First-principles data

At the PET-OMat-S (machine-learned potential) level, Cd3ZnS4 (P-43m) (at 6 GPa) shows a mean κ_lat (T = 300 K) of 6.163 W/m·K and a directionally averaged lattice thermal conductivity at 300 K without isotope scattering of 6.357 W/m·K.
At the DFT-LDA level, NbPd2 (Immm) (at 6 GPa) shows a lowest zone-center optical phonon frequency (negative if imaginary) of 150.2 cm^-1.
According to DFT (PBEsol), BaAuNiAs2 (I-4m2) has a V/N of 21 Å3/atom.
At the PET-OMat-S (machine-learned potential) level, Ca8SnGeP2 (I4/mmm) (at a pressure of 3 GPa) shows a lowest zone-center optical phonon frequency (negative if imaginary) of 86.43 cm^-1.